{"formula": "C", "sg": "Fd-3m", "case": "complex of Si at a substitutional site and Mg at a substitutional site (Si_{C}–Mg_{C}), charge 0, atom: Mg with 9 C at 1.82 to 2.11 Å and 1 Si at 2.20 Å, part of the defect", "xc": "PBEsol ΔSCF on r2SCAN geometries", "remark": "such values missed their lab check, which had only other elements; one k-point can split like atoms by about 0.3 eV; the frozen core may make Mg's shifts 10 to 20% too large", "Mg 2p core-level binding energy shift relative to substitutional Mg on the C site in charge state -2 [eV]": 4.62}
{"formula": "MgO", "sg": "Fm-3m", "case": "B on Mg's site next to a vacancy of O, charge +1, atom: Mg with 5 O at 2.01 to 2.15 Å and 1 B at 2.37 Å, 2.2 Å from the defect", "xc": "HSE06 ΔSCF on r2SCAN geometries", "remark": "such values missed their lab check, which had only other elements; the frozen core may make Mg's shifts 10 to 20% too large", "Mg 2p XPS chemical shift relative to the defect-free host [eV]": 0.52}
{"formula": "β-Si3N4", "sg": "P6_3/m", "case": "complex of a Si antisite on the N site and a Mg-on-Si substitution (Si_{N}–Mg_{Si}), charge +1, on the N site with 3 Si at 1.73 Å, atom: Mg with 4 N at 2.05 to 2.52 Å and 2 Si at 2.50 to 2.51 Å, part of the defect", "xc": "PBEsol ΔSCF on r2SCAN geometries", "remark": "such values missed their lab check, which had only other elements; the frozen core may make Mg's shifts 10 to 20% too large", "Mg 2p core-level binding energy shift relative to substitutional Mg on the Si site in charge state -2 [eV]": 3.55}
{"formula": "rhombohedral LaAlO3", "case": "complex of a Mg-on-Al substitution and a Ca-on-La substitution (Mg_{Al}–Ca_{La}), charge 0, atom: Mg with 6 O at 1.96 to 2.14 Å, part of the defect", "xc": "HSE06 ΔSCF on r2SCAN geometries", "remark": "such values missed their lab check, which had only other elements; the frozen core may make Mg's shifts 10 to 20% too large", "Mg 2p core-level binding energy shift relative to substitutional Mg on the Al site in charge state -1 [eV]": 0.45}
{"formula": "zinc-blende GaP", "sg": "F-43m", "case": "Mg on Ga's site next to a vacancy of Ga, charge -2, atom: Mg with 4 P at 2.47 to 2.69 Å, part of the defect", "xc": "r2SCAN ΔSCF", "remark": "such values missed their lab check, which had only other elements; one k-point can split like atoms by about 0.3 eV; the frozen core may make Mg's shifts 10 to 20% too large", "Mg 2p core-level binding energy shift relative to substitutional Mg on the Ga site in charge state -1 [eV]": 0.65, "Mg 2p BE shift due to initial-state effects, relative to the Mg-on-Ga defect at q = -1 [eV]": 0.70, "final-state relaxation contribution to the Mg 2p BE shift (reference: Mg on the Ga sublattice at charge -1) [eV]": -0.05}
{"formula": "4H-SiC", "sg": "P6_3mc", "case": "complex of a C vacancy defect and a Mg-on-Si substitution (Vac_{C}–Mg_{Si}), 4H polytype, charge 0, on the C site with 4 Si at 1.88 to 1.90 Å and the Si site with 4 C at 1.88 to 1.89 Å, atom: Mg with 3 C at 2.08 to 2.10 Å, part of the defect", "xc": "r2SCAN ΔSCF", "remark": "such values missed their lab check, which had only other elements; the frozen core may make Mg's shifts 10 to 20% too large", "Mg 2p core-level binding energy shift relative to substitutional Mg on the Si site in charge state -2 [eV]": 1.68, "Mg 2p BE shift due to initial-state effects, relative to the Mg-on-Si defect at q = -2 [eV]": 1.71, "final-state relaxation contribution to the Mg 2p BE shift (reference: Mg on the Si sublattice at charge -2) [eV]": -0.03}